Simulation summary

## rhombohedral Sr7Sc6ZrO18 (space group R-3), compare: mixture
BEEF-vdW against the same mixture relaxed again results
energy in BEEF-vdW above the mixture of its competing phases: 43 meV per atom

## orthorhombic Ti4O3N2 (space group Immm), compare: mixture
BEEF-vdW against the same mixture relaxed again results
energy in BEEF-vdW above the mixture of its competing phases: 3 meV per atom

## trigonal Ti3Nb2Sb (space group P-3c1), compare: mixture
BEEF-vdW against the same mixture relaxed again results
energy in BEEF-vdW above the mixture of its competing phases: -9 meV per atom

## hexagonal Sc3ZrN (space group P6_3/mmc), compare: mixture
BEEF-vdW against the same mixture relaxed again results
energy in BEEF-vdW above the mixture of its competing phases: 13 meV per atom